Computed values

r²SCAN with half a core hole gives an O atom (of a hydroxyl; neighbours Zn at 1.98 Å (which has 4 O), Zn at 2.02 Å (4 O), Zn at 2.03 Å (4 O); H at 1.008 Å; 1.01 Å from the defect) at interstitial H (charge +1; as a hydroxyl; nearest metals Zn at 2.4 Å, Zn at 2.5 Å, Zn at 2.5 Å, Zn at 2.6 Å and Zn at 2.6 Å) in amorphous Ga-Zn-O with Ga:Zn = 1:5 (remark: such values missed their lab check; a learned potential made the glass) an O K-edge XAS onset shift vs. the same atom in the defect-free structure of 2.37 eV and an O K-edge absorption centroid shift relative to the same atom without the defect of 1.44 eV.
r²SCAN with half a core hole predicts that an O atom (neighbours Ga at 1.86 Å (which has 5 O), In at 2.07 Å (4 O), In at 2.16 Å (5 O); 2.78 Å from the defect) at an O vacancy (charge 0; the missing O was bonded to 3 In and 1 Ga; nearest metals Ga at 1.6 Å, In at 2.1 Å, In at 2.3 Å, In at 2.6 Å and In at 3.2 Å) in amorphous In-Ga-O with In:Ga = 1:1 (remark: such values missed their lab check; a learned potential made the glass) has an O K-edge XAS onset shift vs. the same atom in the defect-free structure of -0.13 eV and an O K-edge absorption centroid shift relative to the same atom without the defect of -0.16 eV.
r²SCAN with a full core hole gives an O atom (neighbours Ga at 1.83 Å (which has 4 O), In at 2.11 Å (5 O), Zn at 2.18 Å (4 O), In at 2.33 Å (6 O); 1.65 Å from the defect) at an O vacancy (charge +2; the missing O was bonded to 1 In, 2 Ga and 1 Zn; nearest metals Zn at 2.2 Å, Ga at 2.3 Å, Ga at 2.4 Å, In at 2.5 Å and Zn at 3.4 Å) in amorphous phase of In-Ga-Zn-O with 3:1:2 cation stoichiometry (remark: such values missed their lab check; a learned potential made the glass) an O K-edge XAS onset shift vs. the same atom in the defect-free structure of 0.34 eV and an O K-edge absorption centroid shift relative to the same atom without the defect of -0.19 eV.
r²SCAN with half a core hole predicts that an O atom (neighbours In at 2.13 Å (which has 5 O), In at 2.22 Å (5 O), In at 2.25 Å (5 O), In at 2.31 Å (6 O); 2.76 Å from the defect) at an O vacancy (charge +2; the missing O was bonded to 3 In; nearest metals In at 2.2 Å, In at 2.2 Å, In at 2.8 Å, In at 3.3 Å and In at 3.6 Å) in amorphous In-Zn-O with In:Zn = 2:1 (remark: such values missed their lab check; a learned potential made the glass; includes a lasting rearrangement of the glass) has an O K-edge XAS onset shift vs. the same atom in the defect-free structure of -0.63 eV and an O K-edge absorption centroid shift relative to the same atom without the defect of -0.04 eV.
r²SCAN with a full core hole predicts that an O atom (neighbours Ga at 1.83 Å (which has 4 O), Ga at 1.88 Å (4 O), Zn at 2.06 Å (4 O); 2.06 Å from the defect) at an O vacancy (charge +2; the missing O was bonded to 3 Ga; nearest metals Ga at 2.1 Å, Ga at 2.1 Å, Ga at 2.6 Å, Ga at 2.8 Å and Zn at 2.9 Å) in amorphous Ga-Zn oxide (Ga:Zn = 2:1) (remark: such values missed their lab check; a learned potential made the glass) has an O K-edge XAS onset shift vs. the same atom in the defect-free structure of -0.25 eV and an O K-edge absorption centroid shift relative to the same atom without the defect of -0.36 eV.
LAK with a full core hole on r²SCAN geometries predicts that an O atom (neighbours Ga at 1.85 Å (which has 4 O), Zn at 1.99 Å (4 O), In at 2.07 Å (4 O); 2.1 Å from the defect) at an O vacancy (charge +2; the missing O was bonded to 2 In and 1 Zn; nearest metals In at 2.5 Å, In at 2.5 Å, Zn at 2.6 Å, Ga at 2.7 Å and Ga at 3.4 Å) in amorphous phase of In-Ga-Zn-O with 2:1:1 cation stoichiometry (remark: such values missed their lab check; a learned potential made the glass) has an O K-edge XAS onset shift vs. the same atom in the defect-free structure of 0.08 eV and an O K-edge absorption centroid shift relative to the same atom without the defect of 0.42 eV.
r²SCAN with a full core hole gives the O atom (of those within 4 Å) whose 1s level changes most at an O vacancy (charge 0) in amorphous In-Zn oxide (In:Zn = 5:1) (remark: such values missed their lab check; a learned potential made the glass; most sites may ionize in a larger cell; some sites aren't minima in HSE06; some sites include a lasting rearrangement of the glass) a shift of the O K-edge absorption threshold with respect to the same atom in the absence of the defect, maximum across 21 sites of 0.06 eV, an O K-edge onset shift std. dev. (1σ, 21 sites) of 0.15 eV, a mean change in the oxygen K-edge X-ray absorption onset energy of the same atom on introducing the defect (3 sites coordinated to 2 In and 2 Zn) of -0.12 eV, a mean change in the O K-edge absorption threshold of each atom on introducing the defect, over the 4 O atoms bonded to 3 In of -0.25 eV, a mean change in the oxygen K-edge X-ray absorption onset energy of the same atom on introducing the defect (8 sites coordinated to 3 In and 1 Zn) of -0.19 eV and a mean change in the O K-edge absorption threshold of each atom on introducing the defect, over the 4 O atoms bonded to 4 In of -0.32 eV.
r²SCAN with half a core hole gives an O atom (of a hydroxyl; neighbours Zn at 1.89 Å (which has 4 O), Zn at 1.94 Å (4 O), Zn at 2.05 Å (4 O); H at 1.060 Å; 1.06 Å from the defect) at interstitial H (charge +1; as a hydroxyl; nearest metals Zn at 2.4 Å, Zn at 2.4 Å, Zn at 2.5 Å, Zn at 2.6 Å and In at 2.6 Å) in amorphous In-Zn-O with In:Zn = 1:2 (remark: such values missed their lab check; a learned potential made the glass) an O K-edge XAS onset shift vs. the same atom in the defect-free structure of 1.23 eV and an O K-edge absorption centroid shift relative to the same atom without the defect of 1.48 eV.
r²SCAN with a full core hole predicts that an O atom (neighbours Ga at 1.81 Å (which has 4 O), Ga at 1.81 Å (4 O), Zn at 2.07 Å (4 O); 3.29 Å from the defect) at an O vacancy (charge +2; the missing O was bonded to 2 Ga and 1 Zn; nearest metals Ga at 1.6 Å, Ga at 2.0 Å, Zn at 2.0 Å, Zn at 3.0 Å and Zn at 3.4 Å) in amorphous Ga-Zn-O with Ga:Zn = 1:1 (remark: such values missed their lab check; a learned potential made the glass; includes a lasting rearrangement of the glass) has an O K-edge XAS onset shift vs. the same atom in the defect-free structure of -0.08 eV and an O K-edge absorption centroid shift relative to the same atom without the defect of 0.38 eV.
r²SCAN with a full core hole predicts that an O atom (of a hydroxyl; neighbours Zn at 2.04 Å (which has 4 O), Zn at 2.06 Å (4 O), In at 2.47 Å (6 O); H at 0.989 Å; 0.99 Å from the defect) at interstitial H (charge +1; as a hydroxyl; nearest metals Zn at 2.4 Å, Zn at 2.4 Å, Zn at 2.5 Å, In at 2.7 Å and Zn at 2.7 Å) in amorphous In-Zn-O with In:Zn = 1:5 (remark: such values missed their lab check; a learned potential made the glass) has an O K-edge XAS onset shift vs. the same atom in the defect-free structure of 1.70 eV and an O K-edge absorption centroid shift relative to the same atom without the defect of 1.09 eV.
r²SCAN with half a core hole gives an O atom (neighbours Ga at 1.82 Å (which has 3 O), Zn at 1.97 Å (4 O), In at 2.26 Å (6 O); 1.74 Å from the defect) at an O vacancy (charge 0; the missing O was bonded to 1 In, 1 Ga and 1 Zn; nearest metals Ga at 1.4 Å, Zn at 2.0 Å, In at 2.0 Å, In at 3.3 Å and Zn at 3.4 Å) in amorphous phase of In-Ga-Zn-O with 2:3:1 cation stoichiometry (remark: such values missed their lab check; a learned potential made the glass) an O K-edge XAS onset shift vs. the same atom in the defect-free structure of 0.11 eV and an O K-edge absorption centroid shift relative to the same atom without the defect of 0.18 eV.
LAK with a full core hole on r²SCAN geometries gives an O atom (of a hydroxyl; neighbours In at 2.17 Å (which has 6 O), In at 2.19 Å (6 O), In at 2.24 Å (6 O); H at 1.013 Å; 1.01 Å from the defect) at interstitial H (charge +1; as a hydroxyl; nearest metals In at 2.4 Å, In at 2.6 Å, In at 2.7 Å, In at 2.7 Å and Ga at 2.9 Å) in amorphous In-Ga oxide (In:Ga = 2:1) (remark: such values missed their lab check; a learned potential made the glass) an O K-edge XAS onset shift vs. the same atom in the defect-free structure of 2.13 eV and an O K-edge absorption centroid shift relative to the same atom without the defect of 1.12 eV.
LAK with a full core hole on r²SCAN geometries gives an O atom (neighbours Ga at 1.97 Å (which has 5 O), In at 2.24 Å (4 O), In at 2.24 Å (6 O), In at 2.28 Å (5 O); 2.61 Å from the defect) at an O vacancy (charge 0; the missing O was bonded to 3 In and 1 Ga; nearest metals In at 1.7 Å, In at 2.0 Å, Ga at 2.4 Å, In at 2.7 Å and In at 3.6 Å) in amorphous In-Ga-O with In:Ga = 3:1 (remark: such values missed their lab check; a learned potential made the glass) an O K-edge XAS onset shift vs. the same atom in the defect-free structure of -0.20 eV and an O K-edge absorption centroid shift relative to the same atom without the defect of 0.05 eV.
LAK with a full core hole on r²SCAN geometries gives an O atom (neighbours Zn at 1.94 Å (which has 4 O), Zn at 1.99 Å (4 O), Zn at 2.06 Å (4 O), Zn at 2.07 Å (4 O); 3.94 Å from the defect) at an O vacancy (charge 0; the missing O was bonded to 4 Zn; nearest metals Zn at 1.2 Å, Zn at 1.5 Å, Zn at 2.6 Å, Zn at 3.0 Å and Zn at 3.0 Å) in amorphous In-Zn oxide (In:Zn = 1:3) (remark: such values missed their lab check; a learned potential made the glass; it may ionize in a larger cell; includes a lasting rearrangement of the glass) an O K-edge XAS onset shift vs. the same atom in the defect-free structure of -0.15 eV and an O K-edge absorption centroid shift relative to the same atom without the defect of -0.13 eV.
LAK with a full core hole on r²SCAN geometries gives an O atom (neighbours Zn at 2.04 Å (which has 5 O), In at 2.07 Å (4 O), In at 2.12 Å (5 O), Zn at 2.14 Å (5 O); 2.73 Å from the defect) at an O vacancy (charge 0; the missing O was bonded to 2 In and 1 Zn; nearest metals In at 1.7 Å, In at 2.2 Å, Zn at 2.4 Å, In at 3.0 Å and In at 3.1 Å) in amorphous phase of In-Ga-Zn-O with 2:1:3 cation stoichiometry (remark: such values missed their lab check; a learned potential made the glass) an O K-edge XAS onset shift vs. the same atom in the defect-free structure of -0.55 eV and an O K-edge absorption centroid shift relative to the same atom without the defect of 0.04 eV.
r²SCAN with a full core hole gives an O atom (of a hydroxyl; neighbours Ga at 2.01 Å (which has 5 O), Zn at 2.14 Å (4 O), In at 2.33 Å (6 O); H at 0.985 Å; 0.98 Å from the defect) at interstitial H (charge +1; as a hydroxyl; nearest metals Ga at 2.5 Å, Zn at 2.7 Å, In at 2.8 Å, Ga at 3.4 Å and Ga at 3.4 Å) in amorphous In-Ga-Zn oxide (In:Ga:Zn = 1:3:2) (remark: such values missed their lab check; a learned potential made the glass) an O K-edge XAS onset shift vs. the same atom in the defect-free structure of 1.70 eV and an O K-edge absorption centroid shift relative to the same atom without the defect of 0.66 eV.
LAK with a full core hole on r²SCAN geometries predicts that an O atom (of a hydroxyl; neighbours Ga at 1.96 Å (which has 5 O), Ga at 1.97 Å (5 O); H at 1.005 Å; 1.01 Å from the defect) at interstitial H (charge +1; as a hydroxyl; nearest metals Ga at 2.3 Å, Ga at 2.4 Å, Ga at 2.5 Å, Ga at 2.6 Å and Ga at 3.4 Å) in amorphous Ga-Zn-O with Ga:Zn = 5:1 (remark: such values missed their lab check; a learned potential made the glass; includes a lasting rearrangement of the glass) has an O K-edge XAS onset shift vs. the same atom in the defect-free structure of 1.62 eV and an O K-edge absorption centroid shift relative to the same atom without the defect of 1.02 eV.
LAK with a full core hole on r²SCAN geometries predicts that an O atom (of a hydroxyl; neighbours In at 2.16 Å (which has 6 O), In at 2.23 Å (5 O), In at 2.51 Å (6 O); H at 0.988 Å; 0.99 Å from the defect) at interstitial H (charge +1; as a hydroxyl; nearest metals Ga at 2.6 Å, In at 2.6 Å, In at 2.8 Å, In at 3.0 Å and In at 3.3 Å) in amorphous phase of In-Ga-Zn-O with 4:1:1 cation stoichiometry (remark: such values missed their lab check; a learned potential made the glass; the structure isn't a minimum in HSE06; includes a lasting rearrangement of the glass) has an O K-edge XAS onset shift vs. the same atom in the defect-free structure of 1.15 eV and an O K-edge absorption centroid shift relative to the same atom without the defect of 0.89 eV.
r²SCAN with a full core hole gives an O atom (of a hydroxyl; neighbours Ga at 1.88 Å (which has 4 O), In at 2.18 Å (6 O); H at 0.997 Å; 1.0 Å from the defect) at interstitial H (charge +1; as a hydroxyl; nearest metals Ga at 2.3 Å, In at 2.5 Å, In at 2.8 Å, In at 3.1 Å and Zn at 3.2 Å) in a-InGaZnO4 obtained at a quenching rate of 3 K ps⁻¹ (remark: such values missed their lab check; a learned potential made the glass) an O K-edge XAS onset shift vs. the same atom in the defect-free structure of 1.60 eV and an O K-edge absorption centroid shift relative to the same atom without the defect of 1.21 eV.
r²SCAN with half a core hole gives an O atom (neighbours Zn at 1.87 Å (which has 4 O), Ga at 1.90 Å (3 O), In at 2.04 Å (5 O); 3.27 Å from the defect) at an O vacancy (charge 0; the missing O was bonded to 2 Ga and 1 Zn; nearest metals Zn at 1.6 Å, Ga at 1.7 Å, Ga at 2.3 Å, Ga at 2.8 Å and Zn at 3.7 Å) in amorphous phase of In-Ga-Zn-O with 1:2:1 cation stoichiometry (remark: such values missed their lab check; a learned potential made the glass) an O K-edge XAS onset shift vs. the same atom in the defect-free structure of -0.40 eV and an O K-edge absorption centroid shift relative to the same atom without the defect of 0.07 eV.
r²SCAN with half a core hole gives an O atom (neighbours Ga at 1.93 Å (which has 3 O), In at 2.06 Å (5 O), In at 2.08 Å (4 O); 2.99 Å from the defect) at an O vacancy (charge 0; the missing O was bonded to 1 In, 1 Ga and 1 Zn; nearest metals Ga at 1.7 Å, Zn at 1.8 Å, Zn at 2.6 Å, In at 2.9 Å and Ga at 3.7 Å) in amorphous phase of In-Ga-Zn-O with 2:1:2 cation stoichiometry (remark: such values missed their lab check; a learned potential made the glass) an O K-edge XAS onset shift vs. the same atom in the defect-free structure of -0.82 eV and an O K-edge absorption centroid shift relative to the same atom without the defect of -0.12 eV.
r²SCAN with a full core hole gives an O atom (of a hydroxyl; neighbours Ga at 1.86 Å (which has 5 O), In at 2.24 Å (6 O); H at 0.996 Å; 1.0 Å from the defect) at interstitial H (charge +1; as a hydroxyl; nearest metals Ga at 2.4 Å, In at 2.6 Å, In at 2.8 Å, In at 2.9 Å and Zn at 3.2 Å) in amorphous phase of In-Ga-Zn-O with 10:1:1 cation stoichiometry (remark: such values missed their lab check; a learned potential made the glass; includes a lasting rearrangement of the glass) an O K-edge XAS onset shift vs. the same atom in the defect-free structure of 2.25 eV and an O K-edge absorption centroid shift relative to the same atom without the defect of 0.90 eV.
LAK with a full core hole on r²SCAN geometries gives an O atom (neighbours Zn at 1.95 Å (which has 4 O), Zn at 1.96 Å (4 O), Zn at 2.01 Å (4 O), Zn at 2.11 Å (4 O); 2.0 Å from the defect) at an O vacancy (charge +2; the missing O was bonded to 1 Ga and 3 Zn; nearest metals Zn at 2.0 Å, Zn at 2.1 Å, Zn at 2.1 Å, Ga at 2.5 Å and Zn at 3.2 Å) in amorphous phase of In-Ga-Zn-O with 1:3:6 cation stoichiometry (remark: such values missed their lab check; a learned potential made the glass) an O K-edge XAS onset shift vs. the same atom in the defect-free structure of 0.12 eV and an O K-edge absorption centroid shift relative to the same atom without the defect of -0.16 eV.
r²SCAN with a full core hole predicts that an O atom (neighbours Ga at 1.84 Å (which has 4 O), Ga at 1.91 Å (4 O), Ga at 1.94 Å (3 O); 2.43 Å from the defect) at an O vacancy (charge 0; the missing O was bonded to 2 In and 1 Ga; nearest metals Ga at 1.4 Å, In at 2.1 Å, In at 2.5 Å, Ga at 2.9 Å and Ga at 3.3 Å) in amorphous In-Ga-O with In:Ga = 1:2 (remark: such values missed their lab check; a learned potential made the glass) has an O K-edge XAS onset shift vs. the same atom in the defect-free structure of 0.35 eV and an O K-edge absorption centroid shift relative to the same atom without the defect of -0.18 eV.